Calculated properties

| Crystal | Space group | System | Method | Remark | Result |
|---|---|---|---|---|---|
| the aqueous cleavage of the In-O bond of In(OH)2(H2O)-OIn(OH)2(H2O) (a cluster model of In2O3) by H3PO4 | - | 3 further explicit waters, etchant at 1 mol/L, a path on which the metal first binds the new group | PBE0-D3(BJ)/SMD//B3LYP-D4 | this method missed its lab check; the change with temperature is unreliable; the metal has fewer neighbors than in many solids, so may react far more easily than its film; the metal may hold too few waters; ωB97M-V's barriers on metals are below measured ones; forms with a further bridge, which can be much lower, were left out | per-bond log10 TST rate (rate in s⁻¹) for 1 M etchant at T = 80 °C 8.6; per-bond log10 TST rate (rate in s⁻¹) for 1 M etchant at T = 160 °C 9.3 |
| loss of one H atom from adsorbed CH3C(CH)CH2 to the Mo(110) surface, leaving CH3C(CH)CH* and H* | - | - | rev-vdW-DF2 | this method missed its lab check | activation energy from the adsorbed reactant 0.40 eV |
| the gas-phase dissociation HNEt2 → CH3CHNHCH2CH3 + H | - | parent molecule: diethylamine | r2SCAN-D4//ωB97X-D3(BJ) | not checked against measurements | BDE at 0 K 3.63 eV |
| amorphous SiO2 with 4.1 OH per nm² | - | surface O atom (bonded to Si; accepting an H bond from N, accepting an H bond from O; 0.4 Å below the adsorbate-free surface's top heavy atom) beside reacted SiMe3(NEt2) (turned into C7H20NSi (with H from the slab, with no bond to the surface)), coverage 0.69 per nm² | HSE06 ΔSCF on r2SCAN+rVV10 geometries | its lab check passed, but had no case like this; one small patch, and a learned potential made the glass; the surface is metastable, as it has a lower form; other products may be lower | BE(O 1s) relative to E_vac of the surface prior to adsorption (single-line experimental calibration) 535.78 eV; binding energy offset of the oxygen 1s photoemission peak from the substrate's own peak -2.39 eV |
| clean Ru(0001) | - | C atom (bonded to 3 H and N; C-N 1.44 Å; one of 4 alike) of intact adsorbed Sn(NMe2)4, surface coverage 0.99 nm⁻² | RPBE ΔSCF on r2SCAN+rVV10 geometries | not checked against measurements; partly dissociated, with a bond stretched by over 18%; at best metastable, as a reacted form is lower | C 1s core-electron binding energy shift (ΔCEBE) relative to C attached to 3 H and one N in gaseous TDMASn, corrected by adding the work function of the surface without adsorbates -1.26 eV |
| GaF3(01-12) at its fivefold site | - | reaction Ga(CH3)* + F* + CH4(g) → Ga(CH3)2* + HF(g) at a top Ga atom (originally bonded to 5 F), 2.01 nm² cell | RPBE//r2SCAN+rVV10 | not checked against measurements; a state may be metastable | reaction energy of the ligand's uptake 1.32 eV |
| substrate-free ZrO2 film 6 cation layers thick, cut parallel to the (001) plane of the monoclinic P21/c crystal | - | H2O coverage of 2 per 27 Å² on each side | one-shot HSE06 on r2SCAN+rVV10 orbitals and geometries | the same calculation in r2SCAN+rVV10 missed its lab check | surface energy γ (mean of both faces, relative to the crystal and free H2O at 0 K) 0.03 J/m2; energy of adsorption on the initially bare film, per H2O (negative when energetically favoured) -1.214 eV |
| the reaction CCCC* → CCC* + C* on Si-terminated CoSi2(111) | - | - | harmonic transition-state theory on r2SCAN+rVV10//rev-vdW-DF2 | the same calculation in rev-vdW-DF2 missed its lab check on barriers; the surface itself rearranges; the saddle has no imaginary mode on a rigid slab | log10 k_fwd (s⁻¹) at 200 °C -6.6; log10 k_fwd (s⁻¹) at 300 °C -3.1; log10 k_fwd (s⁻¹) at 400 °C -0.7; log10 of the reverse rate constant in s⁻¹ at 300 °C, per site at unit coverages 9.1 |
| reaction of the silicon oxynitride model cluster Si(NHSiH3)(OSiH3)(OH)-NHSiH3 with HF in water to break the Si–N bond | - | 3 additional explicit water molecules, 1 M etchant, associative mechanism | LC-ωPBE-D3(BJ)/SMD//B3LYP-D4 | this method missed its lab check | Gibbs free energy of association of the separated reactants into the reactant complex at 25 °C 34.4 kJ/mol; Gibbs free energy change at 25 °C from the separated reactants to transition state 1 (Si-F bond-forming step) 52.5 kJ/mol; free energy of intermediate 1 (adduct) at 25 °C with respect to the separated reactants -2.3 kJ/mol; Gibbs free energy change from the separated reactants to the second intermediate, an adduct, at 25 °C -2.8 kJ/mol; G_rel(TS2) at 25 °C (Si–N bond rupture, isolated reactants = 0) 10.0 kJ/mol; free energy of the product complex with respect to the isolated reactants at 25 °C -13.2 kJ/mol |
| Si(100)-(2×1), with one H on each dimer atom | - | surface Si atom (bonded to H and 2 Si, and to O of the adsorbate; 0.1 Å above the adsorbate-free surface's top heavy atom; one of 2 alike) beside reacted H2O2 (split into O (on Si) and H2O (with no bond to the surface)), coverage 0.85 per nm² | r2SCAN on r2SCAN+rVV10 geometries | other products may be lower | Bader effective charge of silicon in the ground state 1.48 e; Q_Bader of Si (final state, incl. core-hole charge) 0.49 e |
| potassium niobium oxide (KNb4O6) | P4/mmm, No. 123 | relaxed using the r2SCAN functional | r2SCAN + spin-orbit coupling + Boltzmann transport with a constant mean free path | the same calculation in r2SCAN missed its lab check | ordinary R_H at 295 K (H ∥ a, low-field limit, negative if electron-like) 1.65 ×10⁻¹⁰ m³/C; weak-field ordinary Hall constant at 295 K for a c-axis field (positive if hole-like) 2.37 ×10⁻¹⁰ m³/C; direction-averaged initial slope dρ_H/dB of the ordinary Hall resistivity at 295 K (negative if electron-like) 1.89 ×10⁻¹⁰ m³/C |
| β-trisilicon tetranitride | P63/m, No. 176 | hydrogen interstitial (H(i)), charge state -1, free-carrier scattering neglected, defect concentration 1 × 10²⁰ cm⁻³, directionally averaged | HSE06 (partly with r2SCAN force constants) + T-matrix and Boltzmann transport | the same calculation in r2SCAN missed its lab check on dopants that give free carriers; the defect's scattering is probably a little low; this method makes the pure crystal's conductivity far too high | κ_L (300 K, boundary MFP 20 nm) 21.0 W/(m·K); κ_L (300 K, boundary MFP 100 nm) 47.2 W/(m·K); κ_L (300 K, boundary MFP 1000 nm) 93.5 W/(m·K) |
| pair of neutral Al and Cl atoms in vacuum | - | lowest-energy electronic state found | scalar-relativistic r2SCAN | - | HOMO level at 0.4 Å separation -7.23 eV; HOMO level at 0.45 Å separation -5.44 eV; HOMO level at 0.5 Å separation -4.91 eV; HOMO level at 0.6 Å separation -3.42 eV; HOMO level at 0.7 Å separation -4.05 eV; HOMO level at 0.8 Å separation -3.72 eV |
| zinc-blende gallium(III) arsenide | - | arsenic-hydrogen pair (As(Ga)–H(i)), charge +1, atom: As with 4 As at 2.48 to 3.05 Å, part of the defect | r2SCAN ΔSCF | such values missed their lab check; one k-point can split like atoms by about 0.3 eV | As 3d core-level shift (CLS) referenced to the ideal bulk crystal 1.33 eV; As 3d BE shift due to initial-state effects, relative to the perfect lattice 1.42 eV; final-state contribution to the As 3d core-level shift relative to the perfect crystal -0.09 eV |
| electron-induced loss of a singly charged bromine cation from gas-phase InOBr leaving neutral InO and 2 free electrons | - | - | r2SCAN-D4//ωB97X-D3(BJ) | not checked against measurements | thermochemical onset at 0 K 14.70 eV |
| fluorinated anatase TiO2(101), with 10.3 F per nm² | - | reaction Ti(acac)3* + F* → Ti vacancy + TiF(acac)3(g) at a top Ti atom (originally bonded to 4 O and 2 F), 1.16 nm² cell | RPBE//r2SCAN+rVV10 | not checked against measurements; a state may be metastable; crowded by its periodic images | desorption energy of the volatile etch product -0.80 eV |
| the reaction Ti(CH2)(CH3)Cp2* → Ti(CH3)Cp2* + CH2* on Al-terminated Al3Ti(110) | - | - | r2SCAN+rVV10//rev-vdW-DF2 | this method puts whole depositions too far uphill | surface reaction energy ΔE, each adsorbate in its own cell 0.10 eV |
| first intermediate (IM1) of the aqueous Ge(OH)F2-OGe(OH)3 + HF reaction (Ge–O cleavage, GeO2 cluster model) | - | 3 further explicit waters, etchant at 1 mol/L, associative path; at this point: adduct | B3LYP-D4/C-PCM | - | germanium–oxygen separation along the bond to the leaving group 1.786 angstrom |
| alpha-aluminum trifluoride | R-3c, No. 167 | molybdenum-for-aluminum substitution (Mo(Al)) | HSE06 | less sure for a partly filled d or f shell; the carriers may be the host's own; a charge may not be stable; the host's gap may be too narrow | (3+/2+) thermodynamic transition level above the valence band edge 0.59 eV; (3+/2+) thermodynamic transition level below the conduction band edge 9.94 eV |
| clean Si(001)-2×1, with its top layer of Ge | - | reaction Ga (second layer) + Ge (top layer) → Ga (top layer) + Ge (second layer) (direct exchange between the top two layers; the two bonded atoms swap places directly, with no adatom or vacancy to help), 2.36 nm² cell | rev-vdW-DF2//r2SCAN+rVV10 | not checked against measurements | activation energy referenced to an intermediate 0.71 eV; energy barrier of the reverse step 1.30 eV |
| O on Sb's site in free-standing monolayer antimonene (buckled honeycomb) | - | - | rev-vdW-DF2 | such values missed their lab check | (1+/0) thermodynamic transition level above the valence band edge -0.10 eV; (1+/0) thermodynamic transition level below the conduction band edge 1.32 eV; (+1/0) charge transition level relative to the vacuum level -5.06 eV; (0/1−) thermodynamic transition level above the valence band edge 0.91 eV; (0/1−) thermodynamic transition level below the conduction band edge 0.31 eV; (0/-1) charge transition level relative to the vacuum level -4.04 eV |
| pair of neutral P and Re atoms in vacuum | - | unrestricted formalism, lowest electronic state obtained | scalar-relativistic CCSD(T) | unlike r2SCAN's | twice the total spin projection (2S_z) at 0.7 Å 0.00; twice the total spin projection (2S_z) at 0.8 Å 0.00; twice the total spin projection (2S_z) at 1.4 Å 2; twice the total spin projection (2S_z) at 1.5 Å 2; twice the total spin projection (2S_z) at 1.6 Å 2; twice the total spin projection (2S_z) at 1.8 Å 2 |
| tungsten silicide | I4/mmm, No. 139 | vacancy-mediated cobalt diffusion, replacing tungsten, with a tungsten-site vacancy as its partner | RPBE on r2SCAN geometries | not checked against measurements; an upper bound; activation energies built on it missed their lab check | migration energy in the (001) plane 6.18 eV; E_m (3D), upper bound 6.63 eV; E_saddle,max (solute hops) − E_min (solute–vacancy pair) 3.31 eV |
| gas-phase dissociation c-C5F10 → C5F9 (SMILES F[C]1C(F)(F)C(F)(F)C(F)(F)C1(F)F) + F | - | parent molecule: decafluorocyclopentane | ωB97M-V//ωB97X-D3(BJ) | not checked against measurements | BDE at 0 K 4.77 eV |